* a-La2Si2O7, reaction Si-O + H2 → Si-H + H-O of one molecule with one Si-O bond, at a representative 1.61 Å Si–O bond, with the attacked Si coordinated by 4 O, and the leaving O by 1 Si and 2 La at 95° and 139° to that bond: rev-vdW-DF2 on r²SCAN+rVV10 geometries (remark: not checked against measurements; a learned potential made the glass; the search is unsure in glasses with a metal) insertion energy of the intact molecule from the gas phase to a site beside the bond in the empty glass 0.36 eV
* borophosphosilicate glass with a 3:2:14 molar ratio of boron to phosphorus to silicon (model composition Si28B6P4O75), reaction P-O + HBr → P-Br + H-O of one molecule with one P-O bond, one selected 1.58 Å bond with a low TS and a low product, the attacked P bonded to 4 O, the leaving O bonded to 1 P and 1 Si at 137° to the bond: r²SCAN+rVV10 (remark: not checked against measurements; the glass is a bond-switching model) insertion energy of the intact molecule from the gas phase to a site beside the bond in the empty glass -0.54 eV